Formula	Space group	System	Theory	Result
monoclinic LaZr2CrN4	P21/m	-	r²SCAN+rVV10	density of states within about 0.4 eV of the Fermi level 0.445 states/eV per atom
tetragonal MnIr7	I4/mmm	-	vdW-DF	density of states within about 0.4 eV of the Fermi level 0.978 states/eV per atom; largest spin moment on one atom 3.080 μB
Ti3TaN	Pm-3m	-	r²SCAN+SOC	density of states within about 0.4 eV of the Fermi level 0.587 states/eV per atom
hexagonal Zr4InGeN2	P-6m2	-	MVS	density of states within about 0.4 eV of the Fermi level 0.414 states/eV per atom
hexagonal ZrPtSi	P63mc	neutral V_Si center, 36-atom cell	TM	density of states within about 0.4 eV of the Fermi level 0.340 states/eV per atom
trigonal Ta2WMoS8	P3m1	-	rVV10	density of states within about 0.4 eV of the Fermi level 0.341 states/eV per atom
orthorhombic Ta3WS6Se2	Imm2	neutral V_Se center, 24-atom cell	r²SCAN+D3(BJ)	density of states within about 0.4 eV of the Fermi level 0.329 states/eV per atom
tetragonal Y2TeSe	P4mm	I_Te center, 1 in 8	HSE06	density of states within about 0.4 eV of the Fermi level 0.410 states/eV per atom
Sr2Ca6IrPd	Fm-3m	-	HISS	density of states within about 0.4 eV of the Fermi level 0.595 states/eV per atom
rhombohedral YAu4Zn3	R-3m	Sc_Y center, 1 in 4	r2SCAN	density of states within about 0.4 eV of the Fermi level 0.353 states/eV per atom
hexagonal Zr6IrSb2	P-62m	As_Sb center, 25% As	HSE06	density of states within about 0.4 eV of the Fermi level 0.544 states/eV per atom
tetragonal CuSnSb2	I-42d	neutral V_Sb center, 32-atom cell	HSE06	density of states within about 0.4 eV of the Fermi level 0.438 states/eV per atom
rhombohedral Hf2IrAl3	R-3m	neutral Hf_Ir center, 24-atom cell	LDA	density of states within about 0.4 eV of the Fermi level 0.739 states/eV per atom
trigonal MoVS3Te	P3m1	Sb_Mo center (3-fold site), 1 in 6	SOGGA	density of states within about 0.4 eV of the Fermi level 0.476 states/eV per atom; spin polarisation near the Fermi level -19.57 %; net spin moment of the cell 4.319 μB; largest spin moment on one atom 0.760 μB
tetragonal Ti5Fe4Ga	P4/mmm	-	HSEsol	density of states within about 0.4 eV of the Fermi level 0.266 states/eV per atom
tetragonal HfCo4Ga3	P4/mmm	-	optPBE-vdW	density of states within about 0.4 eV of the Fermi level 0.657 states/eV per atom
Ni5Ga2Sb	I4/mmm	neutral Sb-on-Ga antisite, 32-atom cell	HISS	density of states within about 0.4 eV of the Fermi level 0.331 states/eV per atom
Sc4GeS2	P21/m	Al substituting for Ge, 1 in 4	r²SCAN+rVV10	density of states within about 0.4 eV of the Fermi level 0.605 states/eV per atom
monoclinic Ca3Mg2Ga	C2/m	-	v2-sregTM	density of states within about 0.4 eV of the Fermi level 0.698 states/eV per atom
CaNbSi2O7	C2	neutral Si vacancy, 33-atom cell	r2SCAN	density of states within about 0.4 eV of the Fermi level 0.320 states/eV per atom
tetragonal Au2LiPO4	I-4	-	r2SCAN	density of states within about 0.4 eV of the Fermi level 0.386 states/eV per atom
orthorhombic W3MoN4	Pmn21	neutral B_i center, 32-atom cell	vdW-DF2	density of states within about 0.4 eV of the Fermi level 0.421 states/eV per atom
hexagonal Mg6ZnInGa	P-62c	-	vdW-DF-C09	density of states within about 0.4 eV of the Fermi level 0.381 states/eV per atom
hexagonal Nb3V3GeSi2	P-62m	-	PBEsol	density of states within about 0.4 eV of the Fermi level 0.800 states/eV per atom; spin polarisation near the Fermi level -11.01 %; largest spin moment on one atom 0.804 μB
D019 WCo3	-	-	BLYP	density of states within about 0.4 eV of the Fermi level 0.864 states/eV per atom; spin polarisation near the Fermi level -4.83 %; largest spin moment on one atom 0.346 μB
Ta4NbMo2C7	Cm	neutral C vacancy (next to 1 Mo, 2 Nb and 3 Ta), 42-atom cell	r2SCAN	density of states within about 0.4 eV of the Fermi level 0.382 states/eV per atom
Hf5TiSi4	P4/m	-	SOGGA	density of states within about 0.4 eV of the Fermi level 0.711 states/eV per atom; energy of mixing from Hf3Si2 and Ti3Si2 in the P4/mbm structure 4.385 meV/atom
orthorhombic TaIr	Pmma	Nb_Ta center (site 2 of 2), 8.33% Nb	HSE06	density of states within about 0.4 eV of the Fermi level 0.577 states/eV per atom
B2 TiRu	-	As_Ru center, 1 in 16	HSE06	density of states within about 0.4 eV of the Fermi level 0.299 states/eV per atom
monoclinic HfTiGe4	C2/m	Zr_Ti center, 1 in 6	r2SCAN	density of states within about 0.4 eV of the Fermi level 0.509 states/eV per atom
cubic HfRuRhIn	F-43m	-	SCAN	density of states within about 0.4 eV of the Fermi level 0.184 states/eV per atom
monoclinic Hf2TiInC	P2/m	-	HSE06	density of states within about 0.4 eV of the Fermi level 0.506 states/eV per atom